DFT results

B11 TiAg, under biaxial strain of +1.5% in the (001) plane, other dimensions fixed | EAM (force field) | strain energy per atom: 4.687 meV per atom | avg. in-plane stress (+ = tension): 2.663 GPa
monoclinic TaSbO5 (No. 10) | PBEsol | lowest Γ-point phonon frequency excluding acoustic modes (imaginary reported as negative): -147.6 cm⁻¹ | ε∞ (isotropic average): 5.423
orthorhombic HfWO5 (No. 25), under biaxial strain of +2% in the (001) plane, other dimensions fixed | MACE-MPA-0 (machine-learned potential) | strain energy per atom: 15.27 meV per atom | avg. in-plane stress (+ = tension): 7.958 GPa
ZnCr2O4 (I41/amd), +1.5% biaxial strain in the (001) plane | PBEsol | orientationally averaged effective hole mass (harmonic average): 2.398 m_0 | maximum spin magnetic moment on a single atom: 2.699 μ_B | strain energy per atom: 3.393 meV per atom | avg. in-plane stress (+ = tension): 3.797 GPa
AgPNCl (R3m) | rev-vdW-DF2 | formation enthalpy: 0.2 eV per atom
PSe (P-3m1), +2.25% uniaxial strain along [11-20] | LDA | atomic volume: 19 Å³/atom
rhombohedral PbZn4S4Se (No. 160) | PBEsol | orientationally averaged effective hole mass (harmonic average): 0.449 m_0
HfZr3O8 (P-42m) | PBEsol | atomic volume: 11 Å³/atom
t-tellurium, under biaxial strain of +1.5% in the (0001) plane, other dimensions fixed | PBE+D3(BJ) | strain energy per atom: 2.713 meV per atom | avg. in-plane stress (+ = tension): 0.891 GPa
Nb2WIrO8 (Cmm2) | TPSS (remark: doubtful) | density of electronic states g(E) within roughly 0.4 eV on either side of the Fermi level: 0.326 states/eV per atom
tetragonal PbZnTe2 (No. 115) | HSE06 | computed smallest direct gap: 1.781 eV
tetragonal Sc2AlN3 (No. 139) | r²SCAN0 | computed VBM–CBM gap: 2.4 eV
InBBi2 (R3m) | PBE (remark: doubtful) | average vF: 6.433 10⁵ m/s
trigonal InGa3TeSe3 (No. 156), sheared by +2.4% between the [1-100] and [11-20] axes | PBE+D3(BJ) (remark: doubtful: the gap is so narrow that the bands may be inverted) | me*: 0.07 m_0
trigonal Al2NP (No. 156) | PET-MAD-S 1.6 (machine-learned potential) | lowest Γ-point phonon frequency excluding acoustic modes (imaginary reported as negative): 171.6 cm⁻¹
zinc-blende CdTe (F-43m) | PBE+D3(BJ) | Voigt–Reuss–Hill shear modulus: 12.44 GPa | VRH Young's modulus: 33.84 GPa | C11: 50.10 GPa | C12: 35.54 GPa | C44: 17.81 GPa; vs lab value: shear modulus 14.2 GPa, Young's modulus 36.5 GPa, C11 53.5 GPa (300 K), C12 36.1 GPa, C44 20.4 GPa (cubic)
tetragonal WNi4 (No. 87) | r²SCAN | density of electronic states g(E) within roughly 0.2 eV on either side of the Fermi level: 0.846 states/eV per atom
trigonal CdCu2O3 (No. 156), (0001) biaxial strain, ε = +1.6% | PBEsol | cell length a: 3.321 angstrom | unit-cell edge length c: 16.03 angstrom | theoretical density: 6.235 g/cc | average distance from each atom to its closest neighbor: 1.988 angstrom | minimum first-shell distance around O: 1.913 angstrom | longest O–X distance (X = first-shell neighbor): 2.194 angstrom
monoclinic GeSi5N8 (No. 6), (001) biaxial strain, ε = -0.8% | SevenNet-0+D3(BJ) (machine-learned potential) | atomic volume: 11 Å³/atom
trigonal GaAlNSb (No. 156) | PBE | theoretical density: 5.120 g/cc | average distance from each atom to its closest neighbor: 2.125 angstrom | cell length a: 3.164 angstrom | unit-cell edge length c: 8.697 angstrom | average Ga-site bond length (3 nearest neighbors): 1.961 angstrom
trigonal GaTaC2 (No. 156), lattice parameters set to GaVC2 values | PBE | density of electronic states g(E) within roughly 0.4 eV on either side of the Fermi level: 0.302 states/eV per atom
tetragonal Pt6GaPb (No. 123) | PBE | density of electronic states g(E) within roughly 0.2 eV on either side of the Fermi level: 0.527 states/eV per atom
rhombohedral GaBiO3 (No. 167) | PBE | theoretical density: 9.012 g/cc | average distance from each atom to its closest neighbor: 2.078 angstrom | cell length a: 5.589 angstrom | unit-cell edge length c: 13.35 angstrom | average Bi-site bond length (3 nearest neighbors): 2.353 angstrom
monoclinic La2ScInO6 (No. 14), sheared by +1.12% between the [010] and [001] axes | PBE | strain energy per atom: 0.350 meV per atom | shear component of the stress tensor: 0.717 GPa
3C-carborundum (No. 216) | PBE | Hill-averaged Poisson ratio: 0.152 | Vickers hardness (empirical model): 29.09 GPa | aggregate compressional wave velocity VP: 12.15 km/s | polycrystalline transverse sound velocity: 7.783 km/s | Debye temperature ΘD from the average sound velocity: 1164 K; vs lab value: Poisson's ratio 0.17 (3C, 298 K, isotropic aggregate average from single-crystal elastic constants), Vickers hardness 2500 kgf/mm² (β, pressureless-sintered dense commercial ceramic), longitudinal speed of sound 11.2 km/s (cubic), Debye temperature 1200 K (3C, 300 K); SiC (phase not stated): transverse speed of sound 7.8 km/s (ceramic, armour-grade tile, density 3.154 g/cm3, ultrasonic)
orthorhombic Ni3Cu3Sn2 (No. 38), under biaxial strain of +1.5% in the (001) plane, other dimensions fixed | PBEsol | average distance from each atom to its closest neighbor: 2.557 angstrom | minimum first-shell distance around Sn: 2.636 angstrom | longest Sn–X distance (X = first-shell neighbor): 2.742 angstrom
SnZr2S6, 2D sheet | WC | electron affinity χ: 6.0 eV
cubic K2RbBiI6 (No. 225) | SevenNet-0 (machine-learned potential) (remark: without LO-TO splitting) | highest-frequency Γ mode without LO–TO splitting: 125 cm⁻¹
tetragonal Ruddlesden-Popper Sr3Hf2O7 | PBEsol+U | computed smallest direct gap: 3.758 eV
hexagonal AgCuAl2 (No. 187) | EAM (force field) (remark: doubtful: it relaxed to a cell whose proportions differ from the given one's by over 8%) | compression modulus: 103 GPa
tetragonal PbZrO2I2 (No. 99) | PBE+D3(BJ) | atomic volume: 23 Å³/atom
MgZnSi2N4 (P21), +1.6% uniaxial strain along [100] | PBE+D3 | computed VBM–CBM gap: 3.7 eV